Task: estimate the r²SCAN+rVV10 result for a neutral Se monovacancy (V_{Se}) in orthorhombic palladium diselenide (μ_Se at the Se-rich limit).
Answer: unrelaxed formation energy 2.48 eV and change of net moment 0.0 μB